At the r²SCAN level, an In atom (bonded to 5 O; 3.69 Å from the defect) at interstitial H (charge -1; as H on metal; nearest metals In at 1.8 Å, In at 1.9 Å, In at 2.9 Å, In at 3.2 Å and In at 3.3 Å) in amorphous In-Ga oxide (In:Ga = 3:1) (remark: such values missed their lab check, which had only other elements; a learned potential made the glass; usually not the lowest form at this charge) shows a nuclear quadrupole interaction constant C_Q(¹¹⁵In) of 260 MHz and an EFG tensor asymmetry of 0.74.

At the r²SCAN level, an In atom (bonded to 6 O; 3.02 Å from the defect) at interstitial H (charge +1; as a hydroxyl; nearest metals In at 2.6 Å, In at 2.7 Å, In at 2.8 Å, In at 2.9 Å and In at 3.0 Å) in amorphous In-Zn oxide (In:Zn = 2:1) (remark: such values missed their lab check, which had only other elements; a learned potential made the glass) shows a nuclear quadrupole interaction constant C_Q(¹¹⁵In) of 130 MHz and an EFG tensor asymmetry of 0.69.

At the r²SCAN level, an In atom (with a share of the trapped electrons; neighbours O at 2.19, 2.22, 2.29 and 2.38 Å; nearest metal Zn at 2.82 Å; 2.88 Å from the defect) at interstitial H (charge -1; as a hydroxyl; nearest metals Zn at 2.4 Å, Zn at 2.7 Å, Zn at 2.7 Å, In at 2.8 Å and In at 2.9 Å) in amorphous In-Zn mixed oxide with a molar In-to-Zn ratio of 1:3 (remark: such values missed their lab check, which had only other elements; a learned potential made the glass; it may ionize in a larger cell; metals trap two of the electrons, and in HSE06 such forms are almost never as stable as charge +1; includes a lasting rearrangement of the glass; the sign means little, as η is near 1) shows a nuclear quadrupole interaction constant C_Q(¹¹⁵In) of 124 MHz and an EFG tensor asymmetry of 0.79.

At the r²SCAN with semicore states level, an In atom (bonded to 5 O at 2.04 to 2.26 Å) in amorphous InGaZnO4 (cooled at 3 K/ps) (defect-free, quenched sample 6) (remark: such values missed their lab check, which had only other elements; a learned potential made the glass) shows a nuclear quadrupole interaction constant C_Q(¹¹⁵In) of 111 MHz.

According to HSE06 on r²SCAN geometries, an In atom (bonded to 4 O; to 5 O without the defect; 3.81 Å from the defect) at an O vacancy (charge +2; the missing O was bonded to 3 In and 1 Zn; nearest metals In at 2.0 Å, Zn at 2.2 Å, In at 2.4 Å, In at 2.5 Å and In at 3.5 Å) in amorphous In-Zn mixed oxide with a molar In-to-Zn ratio of 1:1 (remark: such values missed their lab check, which had only other elements; a learned potential made the glass) has a nuclear quadrupole interaction constant C_Q(¹¹⁵In) of -350 MHz.

At the LAK on r²SCAN geometries level, an In atom (bonded to 5 O; 2.84 Å from the defect) at interstitial H (charge +1; as a hydroxyl; nearest metals In at 2.5 Å, In at 2.6 Å, In at 2.6 Å, In at 2.8 Å and In at 3.1 Å) in amorphous InGaZnO_x (In/Ga/Zn molar ratio 10/1/1) (remark: such values missed their lab check, which had only other elements; a learned potential made the glass; includes a lasting rearrangement of the glass) shows a nuclear quadrupole interaction constant C_Q(¹¹⁵In) of 104 MHz.

At the r²SCAN with semicore states level, an In atom (bonded to 6 O at 2.08 to 2.54 Å) in amorphous InGaZnO_x (In/Ga/Zn molar ratio 4/1/1) (pristine, quenched model 7) (remark: such values missed their lab check, which had only other elements; a learned potential made the glass) shows a nuclear quadrupole interaction constant C_Q(¹¹⁵In) of 231 MHz.

According to HSE06 on r²SCAN geometries, an In atom (bonded to 5 O; 3.44 Å from the defect) at interstitial H (charge +1; as a hydroxyl; nearest metals Zn at 2.4 Å, Ga at 2.6 Å, Zn at 2.6 Å, Zn at 2.7 Å and In at 2.8 Å) in amorphous InGaZnO_x (In/Ga/Zn molar ratio 5/1/6) (remark: such values missed their lab check, which had only other elements; a learned potential made the glass) has a nuclear quadrupole interaction constant C_Q(¹¹⁵In) of 142 MHz.

According to r²SCAN, an In atom (bonded to 5 O; 3.01 Å from the defect) at interstitial H (charge -1; as H on metal; nearest metals In at 1.9 Å, In at 2.0 Å, In at 3.0 Å, Zn at 3.5 Å and Zn at 3.6 Å) in amorphous InGaZnO_x (In/Ga/Zn molar ratio 2/1/3) (remark: such values missed their lab check, which had only other elements; a learned potential made the glass; usually not the lowest form at this charge; includes a lasting rearrangement of the glass; the sign means little, as η is near 1) has a nuclear quadrupole interaction constant C_Q(¹¹⁵In) of -198 MHz and an EFG tensor asymmetry of 0.94.

At the HSE06 on r²SCAN geometries level, an In atom (neighbours O at 2.10, 2.10, 2.15, 2.17 and 2.43 Å; H at 1.87 Å; nearest metal In at 3.12 Å; 1.87 Å from the defect) at an O vacancy holding one H (charge -1; as H on metal; the missing O was bonded to 3 In; nearest metals In at 1.9 Å, In at 2.0 Å, In at 2.4 Å, In at 3.0 Å and Ga at 3.5 Å) in amorphous InGaZnO_x (In/Ga/Zn molar ratio 3/2/1) (remark: such values missed their lab check, which had only other elements; a learned potential made the glass; metals trap two of the electrons, and in HSE06 such forms are almost never as stable as charge +1) shows a nuclear quadrupole interaction constant C_Q(¹¹⁵In) of -156 MHz and an EFG tensor asymmetry of 0.74.

According to LAK on r²SCAN geometries, an In atom (bonded to 6 O at 2.05 to 2.35 Å) in amorphous In-Ga oxide (In:Ga = 1:1) (defect-free, quenched sample 6) (remark: such values missed their lab check, which had only other elements; a learned potential made the glass) has a nuclear quadrupole interaction constant C_Q(¹¹⁵In) of 280 MHz.

At the r²SCAN level, an In atom (bonded to 6 O; 3.44 Å from the defect) at an O vacancy holding one H (charge +1; as H on metal; the missing O was bonded to 4 In; nearest metals In at 2.0 Å, In at 2.4 Å, In at 2.5 Å, In at 2.6 Å and In at 3.4 Å) in amorphous In2O3 (remark: such values missed their lab check, which had only other elements; a learned potential made the glass) shows a nuclear quadrupole interaction constant C_Q(¹¹⁵In) of 137 MHz and an EFG tensor asymmetry of 0.69.

At the r²SCAN with semicore states level, an In atom (bonded to 6 O at 2.11 to 2.44 Å) in amorphous In-Zn oxide (In:Zn = 5:1) (defect-free, quenched sample 4) (remark: such values missed their lab check, which had only other elements; a learned potential made the glass) shows a nuclear quadrupole interaction constant C_Q(¹¹⁵In) of 185 MHz.

According to r²SCAN with semicore states, an In atom (bonded to 6 O at 2.11 to 2.39 Å) in amorphous InGaZnO_x (In/Ga/Zn molar ratio 1/3/2) (pristine, quenched model 8) (remark: such values missed their lab check, which had only other elements; a learned potential made the glass; the sign means little, as η is near 1) has a nuclear quadrupole interaction constant C_Q(¹¹⁵In) of 284 MHz.

At the LAK on r²SCAN geometries level, an In atom (neighbours O at 2.13, 2.13, 2.20, 2.30 and 2.40 Å; H at 1.86 Å; nearest metal Ga at 2.93 Å; 1.86 Å from the defect) at an O vacancy with one H 2.8 Å away (charge -1; as H on metal; the missing O was bonded to 3 In; the metals nearest to the vacant site are In at 1.6 Å, In at 1.8 Å, In at 2.3 Å, In at 3.2 Å and Ga at 3.6 Å) in amorphous InGaZnO_x (In/Ga/Zn molar ratio 3/1/1) (remark: such values missed their lab check, which had only other elements; a learned potential made the glass; it may ionize in a larger cell; metals trap two of the electrons, and in HSE06 such forms are almost never as stable as charge +1) shows a nuclear quadrupole interaction constant C_Q(¹¹⁵In) of 235 MHz and an EFG tensor asymmetry of 0.86.

At the r²SCAN with semicore states level, an In atom (bonded to 5 O at 2.05 to 2.36 Å) in amorphous InGaZnO_x (In/Ga/Zn molar ratio 2/1/1) (pristine, quenched model 8) (remark: such values missed their lab check, which had only other elements; a learned potential made the glass) shows a nuclear quadrupole interaction constant C_Q(¹¹⁵In) of 198 MHz.

According to r²SCAN, an In atom (neighbours O at 2.13, 2.16, 2.16, 2.24, 2.27 and 2.28 Å; nearest metal Ga at 2.94 Å; 1.95 Å from the defect) at an O vacancy (charge +2; the missing O was bonded to 2 In, 1 Ga and 1 Zn; nearest metals In at 1.9 Å, Ga at 2.0 Å, In at 2.6 Å, In at 2.9 Å and Zn at 3.2 Å) in amorphous InGaZnO_x (In/Ga/Zn molar ratio 3/1/2) (remark: such values missed their lab check, which had only other elements; a learned potential made the glass; includes a lasting rearrangement of the glass) has a nuclear quadrupole interaction constant C_Q(¹¹⁵In) of 238 MHz and an EFG tensor asymmetry of 0.57.

According to r²SCAN with semicore states, an In atom (bonded to 6 O at 2.13 to 2.32 Å) in amorphous In-Ga mixed oxide with a molar In-to-Ga ratio of 1:5 (pristine, quenched model 8) (remark: such values missed their lab check, which had only other elements; a learned potential made the glass) has a nuclear quadrupole interaction constant C_Q(¹¹⁵In) of -157 MHz.

At the LAK on r²SCAN geometries level, an In atom (bonded to 5 O at 2.09 to 2.23 Å) in amorphous InGaZnO_x (In/Ga/Zn molar ratio 5/1/3) (pristine, quenched model 6) (remark: such values missed their lab check, which had only other elements; a learned potential made the glass) shows a nuclear quadrupole interaction constant C_Q(¹¹⁵In) of 230 MHz.

At the HSE06 on r²SCAN geometries level, an In atom (bonded to 6 O; 3.41 Å from the defect) at an O vacancy holding one H (charge +1; as H on metal; the missing O was bonded to 1 In and 2 Ga; nearest metals Ga at 2.0 Å, In at 2.1 Å, Ga at 2.2 Å, Ga at 3.1 Å and In at 3.6 Å) in amorphous In-Ga-Zn oxide (In:Ga:Zn = 1:4:1) (remark: such values missed their lab check, which had only other elements; a learned potential made the glass) shows a nuclear quadrupole interaction constant C_Q(¹¹⁵In) of -119 MHz.

At the LAK on r²SCAN geometries level, an In atom (bonded to 5 O at 2.03 to 2.18 Å) in amorphous In-Ga mixed oxide with a molar In-to-Ga ratio of 2:1 (pristine, quenched model 4) (remark: such values missed their lab check, which had only other elements; a learned potential made the glass) shows a nuclear quadrupole interaction constant C_Q(¹¹⁵In) of -220 MHz.

According to LAK on r²SCAN geometries, an In atom (bonded to 5 O; to 6 O without the defect; 2.39 Å from the defect) at an O vacancy (charge +2; the missing O was bonded to 1 In and 2 Ga; nearest metals Ga at 1.8 Å, In at 2.4 Å, Ga at 2.7 Å, Ga at 3.2 Å and In at 3.6 Å) in amorphous InGaZnO_x (In/Ga/Zn molar ratio 1/1/2) (remark: such values missed their lab check, which had only other elements; a learned potential made the glass) has a nuclear quadrupole interaction constant C_Q(¹¹⁵In) of -199 MHz.

At the HSE06 on r²SCAN geometries level, an In atom (bonded to 5 O; to 6 O without the defect; 2.13 Å from the defect) at an O vacancy (charge 0; the missing O was bonded to 3 In and 1 Zn; nearest metals In at 1.7 Å, Zn at 1.8 Å, In at 2.1 Å, In at 2.6 Å and Zn at 3.5 Å) in amorphous InGaZnO_x (In/Ga/Zn molar ratio 2/1/2) (remark: such values missed their lab check, which had only other elements; a learned potential made the glass) shows a nuclear quadrupole interaction constant C_Q(¹¹⁵In) of 213 MHz.

At the HSE06 on r²SCAN geometries level, an In atom (bonded to 5 O; 3.01 Å from the defect) at an O vacancy (charge 0; the missing O was bonded to 3 In and 1 Zn; nearest metals In at 2.0 Å, Zn at 2.4 Å, In at 2.5 Å, In at 2.5 Å and In at 3.0 Å) in amorphous In-Ga-Zn oxide (In:Ga:Zn = 1:3:6) (remark: such values missed their lab check, which had only other elements; a learned potential made the glass; it may ionize in a larger cell) shows a nuclear quadrupole interaction constant C_Q(¹¹⁵In) of -194 MHz.